First-principles data

formula & symmetry & case & theory & remark & result \\
\hline
amorphous TiO2 with 4.1 OH per nm² & - & reaction O-[C4H12NSi]* + Ti(NMe2)4 → O-Ti(NMe2)3* + [C4H12NSi]NMe2* (Ti(NMe2)4 = tetrakis(dimethylamido)titanium) at a full inhibitor layer of bis(dimethylamino)dimethylsilane (bound by SiMe2(NMe2)2 + H* → SiC4H12N* + C2H7N; 2.0 per nm²), 1.46 nm² cell & HSE06-D3(BJ)//r2SCAN+rVV10 & not checked against measurements; from a constrained structure, not a true saddle; one patch of a glass that a learned potential made; the true top may be higher & apparent barrier (transition state vs. separated reactants) 0.36 eV; activation barrier relative to the adsorbed state 1.35 eV \\
zincblende boron nitride & - & O interstitial, 1×10²⁰ cm⁻³ of defects in the -2 charge state, neglecting phonon-carrier scattering & r2SCAN + T-matrix and Boltzmann transport & this method missed its lab check on dopants that give free carriers; the defect's scattering is probably a little low & lattice thermal conductivity κ$_L$ at 200 K 564 W/m·K; lattice thermal conductivity κ$_L$ at 400 K 231 W/m·K; lattice thermal conductivity κ$_L$ at 600 K 187 W/m·K \\
diamond cubic silicon & - & As substitutional neighboring an As substitutional, most stable configuration of each charge state & HSE06 & the pair may not be bound & formation energy relative to the unstrained crystal at -1.5% hydrostatic volume strain, charge +2, Fermi energy at the valence band edge 53 meV; formation energy relative to the unstrained crystal at +1.5% hydrostatic volume strain, charge +2, Fermi energy at the valence band edge -52 meV; formation energy relative to the unstrained crystal at -2% biaxial strain in the (001) plane, most stable orientation, defect charge +2, Fermi energy at the valence band edge 274 meV; formation energy relative to the unstrained crystal at +2% biaxial strain in the (001) plane, most stable orientation, defect charge +2, Fermi energy at the valence band edge 244 meV; strain-induced shift in formation energy for the lowest-energy defect orientation, uniaxial stress along [110], -1% strain, q = +2, E$_F$ = E$_{VBM}$ 167 meV; strain-induced shift in formation energy for the lowest-energy defect orientation, uniaxial stress along [110], +1% strain, q = +2, E$_F$ = E$_{VBM}$ 57 meV \\
rocksalt zirconium mononitride & Fm$\bar{3}$m & Ir-on-Zr substitution & PBEsol & a doubtful electronic state; not checked against measurements & formation energy change ΔE$_{form}$ for a -1.5% hydrostatic change in cell volume -79 meV; formation energy change ΔE$_{form}$ for a +1.5% hydrostatic change in cell volume 73 meV; formation energy change ΔE$_{form}$ (uniaxial stress ∥ [100], -1% strain) -43 meV; formation energy change ΔE$_{form}$ (uniaxial stress ∥ [100], +1% strain) 24 meV \\
the reaction CH* → C* + H* on Al-terminated Al3Ti(110) & - & - & optB88-vdW//rev-vdW-DF2 & the same calculation in rev-vdW-DF2 missed its lab check & intrinsic activation energy of the surface step, from the adsorbed reactant 1.19 eV \\
B4 zinc(II) oxide & - & Li-on-Zn substitution, charge -1, atom: Zn with 4 O at 1.93 to 2.01 Å, 3.2 Å from the defect & r²SCAN & - & ground-state partial charge on zinc from Bader analysis 1.27 e; change in Zn Bader charge relative to the perfect crystal 0.00 e \\
aqueous cleavage of the Si-O bond of SiF3-OSO2OH (a cluster model of SiO2 in sulfuric acid) by OH⁻ & - & plus 3 explicit H2O, etchant conc. 1 M, proceeding associatively & PBE0-D3(BJ)/SMD//B3LYP-D4 & this method missed its lab check & ΔG(separated reactants → reactant complex) at 25 °C -132.1 kJ/mol; Gibbs energy change from the separated reactants to the first intermediate (adduct) at 25 °C -164.9 kJ/mol; Gibbs free energy change from the isolated reactants to the second transition state (hydrogen transfer) at 25 °C -153.9 kJ/mol; ΔG of the second intermediate vs. separated reactants (adduct, 25 °C) -176.2 kJ/mol; free energy of the third transition state (Si-O bond breaking) with respect to the isolated reactants at 25 °C -156.3 kJ/mol; Gibbs free energy of the product complex relative to the separated reactants at 25 °C -179.5 kJ/mol \\
LuNiC$_2$ & Amm2 & - & HSE06 & not checked against measurements; the lattice has imaginary phonons at 295 K in one or more functionals & a-axis ρ₀λ figure of merit in the constant-mean-free-path approximation 9.74 ×10⁻¹⁶ Ω m²; b-axis ρ₀λ figure of merit in the constant-mean-free-path approximation 37.2 ×10⁻¹⁶ Ω m²; ρ₀λ product along c (constant mean free path approximation) 112 ×10⁻¹⁶ Ω m²; directionally averaged resistivity–mean free path product, constant-λ approximation 21.7 ×10⁻¹⁶ Ω m² \\
organosilicate glass (SiCOH) with CH2 as a quarter of its bridges (modelled as Si32C16O48H32) & - & reaction Si-C + HCl → Si-Cl + H-C of one molecule with one Si-C bond, at one 1.87 Å bond picked for a low transition state, with the attacked Si bonded to 2 O and 2 C, and the leaving C to 2 H and 2 Si at angles of 108°, 108° and 120° to the bond & r2SCAN+rVV10 & not checked against measurements; the glass is a bond-switching model & energy of the molecular precursor state relative to the gas-phase molecule plus the empty glass -0.32 eV \\
clean Ru(0001) surface & - & reaction [C4H9S]* + Ru(EtCp)(dmpd) → dmpd* + [C4H9S]Ru(EtCp) (Ru(EtCp)(dmpd) = (2,4-dimethylpentadienyl)(ethylcyclopentadienyl)ruthenium) at a full inhibitor layer of butanethiol (bound by BuSH → C4H9S* + ½ H2; 5.7 per nm²), less one molecule per cell,, 1.57 nm² supercell, gas pressure 10 Pa & transition-state theory on optB88-vdW//r2SCAN+rVV10 & not checked against measurements; a higher saddle may lie on the way; from a constrained structure, not a true saddle; with estimated vibrations & log10 of the first-order rate constant for reaction of the adsorbed species, in s⁻¹, at 250 °C -18.6 \\
vasilite (Pd$_{16}$S$_7$) & - & geometry optimized at the r²SCAN level & PBEsol & - & ρ₀λ product (constant mean free path approximation) 26.3 ×10⁻¹⁶ Ω m² \\
N(CH$_3$)$_2$* decomposition to CH$_3$NCH$_2$* + H* over Mo/N-terminated β-Mo$_2$N(001) & - & - & RPBE//rev-vdW-DF2 & - & intrinsic activation energy of the surface step, from the adsorbed reactant 0.70 eV \\